First-principles data

According to SevenNet-l3i5+D3(BJ) (machine-learned potential), rhombohedral ordered ZnSn0.5Ge0.5O3 (R3) has a bulk modulus of 187 GPa.
At the DFT (r2SCAN) level, monoclinic K2ScInO4 (potassium scandium indium oxide) (P2/m) shows a mean electron mass of 0.39 electron masses.
At the DFT (r2SCAN) level, the (11-20) surface of NbAuSe2 (P63/mmc) (8.5 Å film) shows a surface energy of 0.94 J/m².
At the hybrid DFT (HSE06) level, rhombohedral LiIrPb2O6 (lithium iridium lead oxide) (R3) shows a density of states within about 0.4 eV of the Fermi level of 0.292 states/eV per atom.
According to PET-OMAD-S+D3(BJ) (machine-learned potential), triclinic ordered Sr3Al1.5Ga0.5As4 (P1) has a bulk modulus of 50 GPa.
At the hybrid DFT (HSE06) level, the (110) surface of orthorhombic Ag2CaTeSe4 (Imma) (t_film = 14.1 Å) shows a density of states within about 0.2 eV of the Fermi level of 0.061 states/eV per atom.
According to rev-vdW-DF2, the (100) surface of orthorhombic TaPd2 intermetallic (Immm) (t_film = 5.7 Å) has a density of states within about 0.2 eV of the Fermi level of 1.163 states/eV per atom.
At the WC level, a neutral Al vacancy in Hf5AlSn2 (C2/c) (32-atom cell) shows a density of states within about 0.4 eV of the Fermi level of 0.971 states/eV per atom.